compound & system & theory & remark & result \\
\hline
4H-silicon carbide & Va_Si-F_i complex, 4H polytype, charge -2, spin 1/2, on the quasi-cubic site of Si, about Cs symmetry, nucleus: F with 1 C at 1.42 Å, part of the defect, 2.37 Å from the atom with the most spin & DD-PBE0 on HSE06 geometries & - & Fermi contact hyperfine constant for ¹⁹F 86.6 MHz; ¹⁹F axial hyperfine parameter (A∥ − a_iso)/2 64.5 MHz; atomic spin population (Voronoi partitioning) 0.040 electrons \\
alpha-quartz silica & point defect F_i, charge 0, spin 1/2, about C1 symmetry, nucleus: F with 1 Si at 1.62 Å, part of the defect, 3.64 Å from the atom with the most spin & HSE06 & in a test radical the isotropic part was over 25% off the all-electron value & Fermi contact hyperfine constant for ¹⁹F -0.68 MHz; ¹⁹F axial hyperfine parameter (A∥ − a_iso)/2 7.59 MHz \\